According to PBEsol ΔSCF on r2SCAN+rVV10 geometries, a Cl atom (in Cl3Hf; bonded to Hf, and to Ga of the surface) of reacted HfCl4 (split into Cl3Hf (on F and Ga) and Cl (on Ga)) on fluorinated β-Ga2O3(010) slab with terminal F at 2.9 per nm² and bridging F at 8.7 per nm² (at a coverage of 0.73/nm²) (remark: not checked against measurements; the surface is metastable, as it has a lower form; other products may be lower) has a core-level Cl 2p3/2 binding-energy shift (relative to Cl bonded to Hf in gaseous HfCl4) of -0.35 eV.

According to HSE06 ΔSCF on r2SCAN+rVV10 geometries, a Cl atom (bonded to Si, and to Ga of the surface; Cl-Si 2.13 Å, Cl-surface Ga 2.53 Å; one of 2 alike) of intact adsorbed Si2Cl6 on clean GaN(10-10) (at a coverage of 1.01/nm²) (remark: not checked against measurements; partly dissociated, with a bond stretched by over 18%; at best metastable, as a reacted form is lower) has a core-level Cl 2p3/2 binding-energy shift (relative to Cl bonded to Si in gaseous Si2Cl6) of -1.12 eV.

At the r2SCAN ΔSCF on r2SCAN+rVV10 geometries level, a Cl atom (in Cl4Ta; bonded to Ta, and to Mo of the surface) of reacted TaCl5 (split into Cl4Ta (on Mo and O) and Cl (on Mo)) on Mo(110) surface with a 1/2 ML (2×1) oxygen overlayer in threefold sites (at a coverage of 0.89/nm²) (remark: not checked against measurements; other products may be lower) shows a core-level Cl 2p3/2 binding-energy shift (relative to Cl bonded to Ta in gaseous TaCl5, a mean over 5 such atoms, after adding the adsorbate-free surface's work function) of -1.93 eV, an initial-state part of the Cl 2p3/2 shift (relative to Cl bonded to Ta in gaseous TaCl5, a mean over 5 such atoms, after adding the adsorbate-free surface's work function) of 0.38 eV and a final-state (screening) part of the Cl 2p3/2 shift (relative to Cl bonded to Ta in gaseous TaCl5, a mean over 5 such atoms, after adding the adsorbate-free surface's work function) of -2.31 eV.